DFT-r2SCAN run on BaSi6N8(110) slab (space group Imm2, #44), half a plane of Ba termination above N finished: theoretical surface band gap = 2.87 eV
DFT-HSE06 run on BN (boron nitride) (space group P6_3/mmc, #194), interstitial Mn (Mn_i) diffusion, hexagonal, 2+ charge state, unpaired electrons: 5 finished: migration barrier in the (0 0 1) plane = 0.51 eV